formula	system	method	remark	migration barrier of the pair of substitutional Pd and a vacancy on Cu sites (along [-101]) [eV]	migration barrier of the pair of substitutional Pd and a vacancy on Cu sites (along [1-21]) [eV]
interphase-boundary diffusion of Pd along coincidence-matched Cu(111)/β-Si3N4(0001)	9:1 coincidence cell, rotation angle 0°, Si3N4 strained by -0.3% and -0.3%	r2SCAN meta-GGA	this method missed its lab check; an idealized interface	1.15	1.15